DFT results

According to HSE12, Ni2B(001) surface (Pnma) (thickness t = 12.5 Å) has a computed VBM–CBM gap of 0.00 eV. As measured, bulk Ni2B (I4/mcm) has a band gap of 0 eV (metallic, no gap). At the r2SCAN level, Ti2MoFe(110) surface (P4/mmm) (thickness t = 8.5 Å) shows a density of states within about 0.2 eV of the Fermi energy of 1.181 states/eV per atom. According to r²SCAN-L, a neutral Pt vacancy in PtNiCuAl3 (P3m1) (36-atom cell, from the pure elements) (remark: doubtful: it includes the strain energy of another functional's geometry) has an E_form of 2.02 eV. According to r2SCAN, Ti substituting for Sc in ScInGaN3 (Cc) (1 in 6) has a cell parameter a of 10.26 angstrom, a lattice parameter b of 5.912 angstrom, a unit-cell parameter c of 5.393 angstrom, an average of the 4 shortest interatomic distances from the doping site of 1.954 angstrom and a ΔV/V (per-atom volumes) of -0.140 %.